{"compound": "MnFe2F6", "space_group": "No. 136", "method": "r2SCAN+U", "mean Bader charge on manganese atoms [e]": 1.66, "mean Bader charge on iron atoms [e]": 1.61, "mean Bader charge on fluorine atoms [e]": -0.81}
{"compound": "Gd3CuO6", "space_group": "No. 2", "method": "r2SCAN", "mean Bader charge on gadolinium atoms [e]": 2.14, "mean Bader charge on copper atoms [e]": 1.24, "mean Bader charge on oxygen atoms [e]": -1.28}
{"compound": "VNiPt", "space_group": "No. 47", "method": "r2SCAN", "mean Bader charge on vanadium atoms [e]": 1.19, "mean Bader charge on nickel atoms [e]": -0.25, "mean Bader charge on platinum atoms [e]": -0.94}
{"compound": "Na7Ta(SO4)6", "space_group": "No. 148", "method": "r2SCAN", "mean Bader charge on sodium atoms [e]": 0.91, "mean Bader charge on tantalum atoms [e]": 3.12, "mean Bader charge on sulfur atoms [e]": 4.07, "mean Bader charge on oxygen atoms [e]": -1.41}
{"compound": "BaCu2As2", "space_group": "No. 129", "method": "r2SCAN", "mean Bader charge on barium atoms [e]": 1.28, "mean Bader charge on copper atoms [e]": 0.11, "mean Bader charge on arsenic atoms [e]": -0.75}
{"compound": "La6InSb", "space_group": "No. 123", "method": "r2SCAN", "mean Bader charge on lanthanum atoms [e]": 0.59, "mean Bader charge on indium atoms [e]": -1.77, "mean Bader charge on antimony atoms [e]": -1.77}
{"compound": "In2Al", "space_group": "No. 15", "method": "r2SCAN", "mean Bader charge on indium atoms [e]": -0.07, "mean Bader charge on aluminum atoms [e]": 0.14}
{"compound": "LiAl(SO4)2", "space_group": "No. 12", "method": "r2SCAN", "mean Bader charge on lithium atoms [e]": 0.93, "mean Bader charge on aluminum atoms [e]": 2.63, "mean Bader charge on sulfur atoms [e]": 4.14, "mean Bader charge on oxygen atoms [e]": -1.48}
{"compound": "Ni2PdPt", "space_group": "Pmmm", "method": "r2SCAN", "mean Bader charge on nickel atoms [e]": 0.35, "mean Bader charge on palladium atoms [e]": -0.22, "mean Bader charge on platinum atoms [e]": -0.48}
{"compound": "Ta2NiB2", "space_group": "Immm", "method": "r2SCAN", "mean Bader charge on tantalum atoms [e]": 1.29, "mean Bader charge on nickel atoms [e]": -0.47, "mean Bader charge on boron atoms [e]": -1.05}
{"compound": "monoclinic LiVO3", "space_group": "C2/c", "method": "r2SCAN", "mean Bader charge on lithium atoms [e]": 0.92, "mean Bader charge on vanadium atoms [e]": 2.27, "mean Bader charge on oxygen atoms [e]": -1.06}
{"compound": "La4InGa2", "space_group": "R-3m", "method": "r2SCAN", "mean Bader charge on lanthanum atoms [e]": 1.05, "mean Bader charge on indium atoms [e]": -0.96, "mean Bader charge on gallium atoms [e]": -1.63}
{"compound": "Sr8MgAu2", "space_group": "No. 12", "method": "r2SCAN", "mean Bader charge on strontium atoms [e]": 0.97, "mean Bader charge on magnesium atoms [e]": -2.35, "mean Bader charge on gold atoms [e]": -2.72}
{"compound": "YNi2Ga3", "space_group": "No. 191", "method": "r2SCAN", "mean Bader charge on yttrium atoms [e]": 1.68, "mean Bader charge on nickel atoms [e]": -0.55, "mean Bader charge on gallium atoms [e]": -0.19}
{"compound": "Sr3In2(SeO3)6", "space_group": "No. 167", "method": "r2SCAN", "mean Bader charge on strontium atoms [e]": 1.71, "mean Bader charge on indium atoms [e]": 2.05, "mean Bader charge on selenium atoms [e]": 2.05, "mean Bader charge on oxygen atoms [e]": -1.19}
{"compound": "Cs2IrOCl5", "space_group": "No. 63", "method": "r2SCAN+rVV10", "mean Bader charge on cesium atoms [e]": 0.88, "mean Bader charge on iridium atoms [e]": 1.51, "mean Bader charge on oxygen atoms [e]": -0.57, "mean Bader charge on chlorine atoms [e]": -0.54}
{"compound": "La2MnRh4Sb3", "space_group": "No. 115", "method": "r2SCAN", "mean Bader charge on lanthanum atoms [e]": 1.58, "mean Bader charge on manganese atoms [e]": 0.65, "mean Bader charge on rhodium atoms [e]": -0.91, "mean Bader charge on antimony atoms [e]": -0.06}
{"compound": "LaPdHg", "space_group": "P-62m", "method": "r2SCAN", "mean Bader charge on lanthanum atoms [e]": 1.51, "mean Bader charge on palladium atoms [e]": -0.91, "mean Bader charge on mercury atoms [e]": -0.59}
{"compound": "cubic CsClO4", "space_group": "No. 216", "method": "r2SCAN", "mean Bader charge on cesium atoms [e]": 0.94, "mean Bader charge on chlorine atoms [e]": 3.28, "mean Bader charge on oxygen atoms [e]": -1.05}
{"compound": "C11H10AgF3N6O3S", "space_group": "No. 2", "method": "r2SCAN+rVV10", "mean Bader charge on fluorine atoms [e]": -0.68}
{"compound": "Y4Ga5Si2", "space_group": "No. 10", "method": "r2SCAN", "mean Bader charge on yttrium atoms [e]": 1.59, "mean Bader charge on gallium atoms [e]": -0.83, "mean Bader charge on silicon atoms [e]": -1.13}
{"compound": "Ba2ZnF6", "space_group": "No. 14", "method": "r2SCAN", "mean Bader charge on barium atoms [e]": 1.73, "mean Bader charge on zinc atoms [e]": 1.47, "mean Bader charge on fluorine atoms [e]": -0.82}
{"compound": "C7H3N2O6Rb", "space_group": "No. 15", "method": "r2SCAN+rVV10", "mean Bader charge on rubidium atoms [e]": 0.90, "mean Bader charge on carbon atoms [e]": 0.34, "mean Bader charge on oxygen atoms [e]": -0.75, "mean Bader charge on nitrogen atoms [e]": 0.38, "mean Bader charge on hydrogen atoms [e]": 0.16}
{"compound": "Rh2GaAl", "space_group": "Fm-3m", "method": "r2SCAN", "mean Bader charge on rhodium atoms [e]": -1.35, "mean Bader charge on gallium atoms [e]": 0.63, "mean Bader charge on aluminum atoms [e]": 2.07}